First-principles data

Langmuir–Hinshelwood reaction O* + H$_2$O* → 2 OH* on Rh(111); RPBE//rev-vdW-DF2 (remark: a lower minimum lies just before the saddle; the top lies below the separated reactants or products); E$_{TS}$ − E$_{IS}$, with the reactants adsorbed separately as the initial state: 0.46 eV
the reaction HI* + Br* → HBr* + I* on Mo(110); optB88-vdW//rev-vdW-DF2 (remark: the same calculation in rev-vdW-DF2 missed its lab check); E$_{TS}$ − E$_{IS}$, with the reactants adsorbed separately as the initial state: 0.21 eV
surface reaction CHC(O)O(ads) + O(ads) → CC(O)O(ads) + OH(ads) on Ir(211); optB88-vdW//rev-vdW-DF2 (remark: the same calculation in rev-vdW-DF2 missed its lab check); E$_{TS}$ − E$_{IS}$, with the reactants adsorbed separately as the initial state: 1.77 eV
conversion of Ta(CH$_3$)$_3$Cl$_2$* + H* to Ta(CH$_3$)$_2$Cl$_2$* + CH$_4$* on the N termination of ε-TaN(10$\bar{1}$1); RPBE//rev-vdW-DF2 (remark: a lower path, on which other bonds change too, may exist; a much lower path may exist); E$_{TS}$ − E$_{IS}$, with the reactants adsorbed separately as the initial state: 1.71 eV
the reaction acac* + NH3* → Hacac* + NH2* on Ru(0001), Hacac: acetylacetone (enol), acac: acetylacetonate; rev-vdW-DF2 (remark: this method missed its lab check; a lower minimum lies just before the saddle); E$_{TS}$ − E$_{IS}$, with the reactants adsorbed separately as the initial state: 1.04 eV
TiBr$_4$* + AlI$_2$* → AlBrI$_2$* + TiBr$_3$* on Al$_3$Ti(110) (Al termination); rev-vdW-DF2 (remark: this method missed its lab check; the program warned about an electronic state; further bonds break past the saddle); E$_{TS}$ − E$_{IS}$, with the reactants adsorbed separately as the initial state: 0.30 eV
reaction CuI* + Si(CH3)3* → Cu* + SiI(CH3)3* on Cu(111); optB88-vdW//rev-vdW-DF2 (remark: the same calculation in rev-vdW-DF2 missed its lab check; close to its periodic image, so may depend on the cell's size; the saddle is only one stage's, and another may be higher; DFT didn't follow the whole path); E$_{TS}$ − E$_{IS}$, with the reactants adsorbed separately as the initial state: 1.34 eV
the reaction HI* + Br* → HBr* + I* on W(110); rev-vdW-DF2 (remark: this method missed its lab check); E$_{TS}$ − E$_{IS}$, with the reactants adsorbed separately as the initial state: 0.20 eV